First-principles data

DFT (PBEsol) run on rhombohedral ordered In₀.₈Ga₀.₂P [R-3m, No. 166] finished: ΔHf = -0.02 eV atom⁻¹
hybrid DFT (HSE06) run on tetragonal AgRuNi₂C [P4/mmm, No. 123] finished: ΔHf = 0.29 eV atom⁻¹
hybrid DFT (HSE06) run on RbTlZn2Bi2 [P-3m1] (remark: doubtful: it includes the strain energy of another functional's geometry) finished: ΔHf = -0.15 eV atom⁻¹
vdW-DF3-opt1 run on orthorhombic ordered TiCl₁.₅Br₁.₅ [Amm2, No. 38] (remark: doubtful: it includes the strain energy of another functional's geometry) finished: ΔHf = -1.72 eV atom⁻¹